Computed values

rev-vdW-DF2 run on MoCl4 adsorbed on Si-terminated Mo3Si(110) precovered with 3.7 N(CH3)2 per nm², 1.35 nm² cell (remark: the layer rearranges into a higher form than its reference, and a lower one may exist; the search may have missed a lower arrangement of the layer) finished: shortest Mo–Si bond length between adsorbate and surface = 2.68 angstrom, shortest molybdenum-molybdenum bond from adsorbate to surface = 2.71 angstrom, shortest Cl–Si bond length between adsorbate and surface = 2.32 angstrom, shortest Cl–Mo bond length between adsorbate and surface = 2.52 angstrom, maximum Mo-Cl bond length within the adsorbate = 2.47 angstrom